Calculations on AlFeCuO4 (#91) with r2SCAN+U yield an elastic constant (C11) of 331 GPa, an elastic constant (C12) of 132 GPa, an elastic constant (C13) of 147 GPa, an elastic constant (C33) of 192 GPa, an elastic constant (C44) of 87.0 GPa and an elastic constant (C66) of 77.3 GPa.
Calculations on PtEr (#62) with r2SCAN yield an interband ε2 (3 eV) of 15 and an interband ε2 (5 eV) of 8.5.
Calculations on CsH2F (#59) with r2SCAN+SOC yield a valence spin splitting of 0.00 meV, a valence spin splitting coefficient α of 0.00 eV Å, a conduction spin splitting of 0.00 meV and a conduction spin splitting coefficient α of 0.00 eV Å.
Calculations on CuFe2S4 (R3m) with r2SCAN yield a magnetic moment of 0.00 μB per atom.
With r2SCAN+U, we obtain for InTiVF6 (C2/c) an elastic constant (C44) of 9.4 GPa, an elastic constant (C55) of 9.6 GPa, an elastic constant (C66) of 8.0 GPa, an elastic constant (C15) of -2.8 GPa, an elastic constant (C25) of 3.5 GPa and an elastic constant (C35) of 0.2 GPa.
With r2SCAN, we obtain for Sc2MgZn3 (P-3m1) an interband ε2 (3 eV) of 13 and an interband ε2 (5 eV) of 7.7.
Calculations on C22H40N4 (#2) with HSE06 yield a computed least direct gap of 2.74 eV and a computed band gap with spin-orbit coupling of 2.72 eV.
Calculations on Al2MgO4 (#62) with r2SCAN+SOC yield a valence spin splitting of 0.00 meV, a valence spin splitting coefficient α of 0.00 eV Å, a conduction spin splitting of 0.00 meV and a conduction spin splitting coefficient α of 0.00 eV Å.
Calculations on EuRaSi4N7 (#186) with r2SCAN yield a formation energy of -1.27 eV per atom.
With HSE06, we obtain for TiRhCuSn (F-43m) a computed band gap of 0.28 eV.
Calculations on Ba4PbTeBr2 (P2/m) with r2SCAN+rVV10 yield a nearest neighbours (Ba–Pb) of 3.37 Å, a nearest neighbours (Ba–Br) of 3.45 Å and a nearest neighbours (Ba–Te) of 3.47 Å.
With r2SCAN, we obtain for RhTiAs (#62) a plasma frequency of 1.01 eV, a rms Fermi velocity of 2.24 ×10⁵ m/s, a resistivity times mean free path of 115 ×10⁻¹⁶ Ω m², a lowest plasma frequency of 0.96 eV, a highest plasma frequency of 1.07 eV and a resistivity times mean free path along best axis of 107 ×10⁻¹⁶ Ω m².
With r2SCAN, we obtain for YCuF5 (C2/c) a volume of 14.4 Å³ per atom.
With r2SCAN, we obtain for Pt3CaAs (#129) an elastic constant (C11) of 213 GPa, an elastic constant (C12) of 67.5 GPa, an elastic constant (C13) of 124 GPa, an elastic constant (C33) of 250 GPa, an elastic constant (C44) of 55.4 GPa and an elastic constant (C66) of 49.4 GPa.
Calculations on Sc4CuAu3 (R-3m) with r2SCAN yield an interband ε2 (3 eV) of 7.7 and an interband ε2 (5 eV) of 7.9.
With r2SCAN+rVV10, we obtain for AgSbTe (#12) a field gradient Vzz (Ag) of -8.79 ×10²¹ V/m², a field gradient's asymmetry (Ag) of 0.05, a field gradient Vzz (Sb) of -30.2 ×10²¹ V/m², a field gradient's asymmetry (Sb) of 0.03, a quadrupole coupling size (Sb) of 396 MHz and a highest NQR line (Sb) of 119 MHz.
Calculations on Al2SrTe4 (#87) with r2SCAN+rVV10 yield an electron effective mass of 0.41 electron masses.
Calculations on K6O2BrCl (#65) with r2SCAN+rVV10 yield an energy above hull of 18 meV/atom, a cohesive energy of 2.97 eV/atom and a density of 2.38 g/cm³.
Calculations on VCu3Se2S2 (#35) with r2SCAN yield a mean Bader basin volume (Cu) of 14.0 Å³, a mean Bader basin volume (V) of 9.6 Å³, a mean Bader basin volume (Se) of 30.0 Å³ and a mean Bader basin volume (S) of 26.4 Å³.
With HSE06, we obtain for RhTlRbCl6 (#149) a computed least direct gap of 0.92 eV.
Calculations on Cu5GdBa2S6 (#12) with r2SCAN shifted to the HSE06 gap yield a refractive index at 589 nm (at 15° from a) of 2.79, a refractive index at 589 nm (along b) of 2.90 and a refractive index at 589 nm (at 17° from c) of 2.90.
Calculations on IrLa2S (#166) with r2SCAN+rVV10 yield an electrons per atom (filled shells, La 5d) of 2.0, a band centre from the Fermi level (filled shells, La 5d) of -3.04 eV, an electrons per atom (filled shells, La 4f) of 0.2, a band centre from the Fermi level (filled shells, La 4f) of -2.37 eV, an electrons per atom (filled shells, Ir 5d) of 8.1 and a band centre from the Fermi level (filled shells, Ir 5d) of -2.46 eV.
With r2SCAN+rVV10, we obtain for SnBa2Sb2 (#36) a shear modulus of 16.4 GPa, a Young's modulus of 42.1 GPa, a Poisson ratio of 0.28, a density of 5.58 g/cm³, a hydrostatic bulk modulus of 31.4 GPa and a universal anisotropy index of 0.14.
With r2SCAN+U, we obtain for Fe3Na5F14 (#14) a nearest neighbours (Fe–F) of 1.90 Å and a nearest neighbours (Na–F) of 2.23 Å.